Simulation summary

We ran DFT (PBEsol) on the band of the Si-O stretch of OH bonded to La and Si (one mode per cell) at the reacting site after the step La-O-H* + Hf(NMe2)4 → La-O-Hf(NMe2)3* + HNMe2 (earlier: LaCp3 binds at O-H and loses Cp as CpH, then H2O replaces the grafted group's Cp with OH, releasing CpH (twice)) on α-cristobalite SiO2(101) with 4.9 single silanols per nm² (1.6 nm² cell) (remark: another conformer than in r2SCAN+rVV10; other bonds also changed, which the equation doesn't show; the product may have lower forms) and found that its average length of the stretching bonds is 1.657 angstrom.